Crystal & Theory & Remark & Theoretical E_Tauc [eV] \\
\hline
a-As30S70 (at.%) & r²SCAN with HSE06's shift & a learned potential made the glass; this method failed a lab check: Tauc gap, between like materials & 2.21 \\